Formula	Symmetry	System	Theory	Remark	Result
orthorhombic Sr2CdSb2(100) slab	Cmc21, #36	9.5 Å film	PBEsol	-	ionisation energy 3.86 eV
trigonal Ba3NbFe2O9	P-3m1, #164	neutral V_Ba defect (site 1 of 2), 30-atom cell	r2SCAN+rVV10	-	net spin magnetic moment per cell 16.1 Bohr magnetons; highest spin moment of any atom 3.469 Bohr magnetons
rhombohedral CuAg3Al3	R3, #146	-	PET-MAD-S 1.6 (machine-learned potential)	-	C44 27.15 GPa; highest phonon frequency at q = 0 for the cell used in the calculation 283.1 cm-1; ΔH_mix relative to Ag4Al3 (R3) and Cu4Al3 (R3) 24.41 meV atom⁻¹; Poisson's ratio (Voigt–Reuss–Hill average) 0.367; vL (polycrystal) 4.227 km/s; vt (polycrystal) 1.939 km/s
tetragonal Hf2Zn(100) slab	I4/mmm, #139	9.6 Å film	r2SCAN+SOC	-	electron work function 3.61 eV
tetragonal Ti2FeIr2PdAl2	P-4m2, #115	neutral Fe_Al defect, 32-atom cell	r²SCAN	-	electronic DOS in a window of about ±0.4 eV centered on the Fermi energy 0.468 states/eV per atom; spin polarisation near the Fermi level 12.35 %; net spin magnetic moment per cell 7.789 Bohr magnetons; highest spin moment of any atom 3.313 Bohr magnetons
trigonal Mg3La3AuIn2	P31m, #157	neutral V_In defect, 27-atom cell, from the pure elements	PET-OMAD-S (machine-learned potential)	-	E_f 1.40 eV
rhombohedral SrNi4O8	R-3m, #166	B_O defect (site 1 of 2), 1 in 16	N12	doubtful	electronic DOS in a window of about ±0.4 eV centered on the Fermi energy 0.441 states/eV per atom; spin polarisation near the Fermi level 51.92 %; net spin magnetic moment per cell 4.995 Bohr magnetons; highest spin moment of any atom 1.091 Bohr magnetons
tetragonal ordered Cd0.25Hg0.75Se	I-42m, #121	-	PBEsol	-	incompressibility 52 GPa
hexagonal HfNb4C3	P63/mmc, #194	-	r²SCAN	-	ΔHf -0.58 eV/atom
ThSi2-type YSi2	I41/amd	Ga substituting for Si, 1 in 36	HSE06	-	electronic DOS in a window of about ±0.4 eV centered on the Fermi energy 0.346 states/eV per atom
trigonal Hf2TaC2N(11-20) slab	P3m1, #156	8.0 Å film	MACE-MPA-0 (machine-learned potential)	-	surface energy 2.82 J/m²
Sr2HfTe4	Pbam	(010) surface, 19.7 Å film	N12-SX	-	ionisation energy 4.52 eV
orthorhombic MnNiS4	Imma, #74	N_S defect (next to 2 Mn and 1 Ni), 12.5% N	r2SCAN+rVV10	not the ground state; doubtful: the result may have an error that comes from the set-up or the analysis	highest spin moment of any atom 2.586 Bohr magnetons
triclinic ZrS2Br2	P-1, #2	nanosheet, 2 layers	r2SCAN+D3(BJ)	-	theoretical band gap 1.76 eV
orthorhombic ordered Cs2AuAs0.5Sb0.5	Amm2, #38	neutral Au_Sb defect, 32-atom cell, from the pure elements	TM	doubtful: it includes the strain energy of another functional's geometry	E_f 2.16 eV
rhombohedral Sr2ScBiO6	R-3, #148	-	PBEsol	-	average volume per atom 13.7 Å³/atom
YRh4Ge2	P42/mnm	(001) surface, 3.8 Å film	HISS	-	electronic DOS in a window of about ±0.2 eV centered on the Fermi energy 0.423 states/eV per atom
Hf3Zr2S9Te	-	Sb substituting for S (site 3 of 9) in a sheet, 1 in 18	PBEsol	-	lattice parameter a 3.595 Å; unit-cell edge length b 15.93 Å; out-of-plane distance between the outermost atoms 3.516 Å; average distance from the impurity site to the 3 nearest atoms 2.908 Å; relative change in area per atom -0.008 %
monoclinic Ba6NO3F2	C2/m, #12	neutral V_Ba defect (site 2 of 2), 36-atom cell	r²SCAN	-	electronic DOS in a window of about ±0.4 eV centered on the Fermi energy 0.138 states/eV per atom
orthorhombic HfNb2IrO8	Cmmm, #65	-	PBEsol	-	average volume per atom 11.6 Å³/atom
tetragonal LaNi2Si2	P4/nmm, #129	-	r2SCAN+rVV10	-	electronic DOS in a window of about ±0.2 eV centered on the Fermi energy 0.602 states/eV per atom
Ti2CoNiPt4Al4	Cm	-	r²SCAN	-	average distance from Co to its 12 nearest neighbors 2.681 Å; average distance from Ni to its 12 nearest neighbors 2.691 Å
monoclinic Hf6CN5	P2/m, #10	neutral C_N defect (site 3 of 3), 24-atom cell, from the pure elements	MACE-MPA-0 (machine-learned potential)	-	E_f 1.23 eV
monoclinic AgCu9(010) slab	C2/m, #12	3.6 Å film	HSE06	-	theoretical band gap 0.00 eV